Computed values

With vdW-DF2, we obtain for the lanthanum orthotantalate (101) surface [I4$_1$/a] (slab thickness = 9.7 Å) an ionization potential of 5.8 eV.

Calculations on the FeCo$_2$Ni (110) surface [P4mm] (slab thickness = 3.5 Å) with r²SCAN (remark: doubtful: it includes the strain energy of another functional's geometry) yield a surface energy of 2.4 J/m².

Calculations on a 2D slab of silicon monophosphide with DFT-LDA yield an ionization potential of 6.1 eV.

Calculations on In$_3$B$_2$P$_2$As$_3$ [Cm] with BEEF-vdW yield a density of states within about 0.4 eV of the Fermi level of 0.058 states/eV per atom.

Calculations on the ScCrAs$_2$ (11$\bar{2}$0) surface [R$\bar{3}$m] (slab thickness = 3.8 Å) with mBEEF yield a net magnetic moment of 0.8 μB per atom.

With DFT-LDA, we obtain for Ir$_{\mathrm{Al}}$ in tialite (dialuminium titanium pentaoxide) (on 1 of 12 sublattice sites) (remark: doubtful: it includes the strain energy of another functional's geometry) a substitution energy of 7.7 eV.

With GGA-PBEsol, we obtain for the diindium trioxide (001) surface [C2/m] (slab thickness = 6.6 Å) an electron affinity of 5.8 eV. Experimentally, In2O3 (Ia-3) has an electron affinity of 4.5 eV.

Calculations on Pt$_{\mathrm{Sn}}$ in Cu$_2$SnTe$_3$ [Cm] (on 1 of 5 sublattice sites) with SOGGA yield a density of states within about 0.4 eV of the Fermi level of 0.332 states/eV per atom.

Calculations on Mg$_{\mathrm{Pt}}$ (next to 3 Pt and 3 Te) in Pt$_2$Te$_3$ [C2/m] (on 1 of 12 sublattice sites) with r²SCAN yield a density of states within about 0.4 eV of the Fermi level of 0.342 states/eV per atom.

Calculations on Zn$_{\mathrm{Zr}}$ in Zr$_3$O [P6$_3$22] (on 1 of 18 sublattice sites) with TM (remark: doubtful: it includes the strain energy of another functional's geometry) yield a substitution energy of 1.1 eV.

With GGA-PBEsol, we obtain for the Ga$_2$Al$_2$NP$_3$ (010) surface [Cm] (slab thickness = 9.1 Å) an electron affinity of 4.4 eV.

With HSE03, we obtain for Fr$_2$Na$_3$I$_5$ [C2/m] a calculated band gap of 4.2 eV.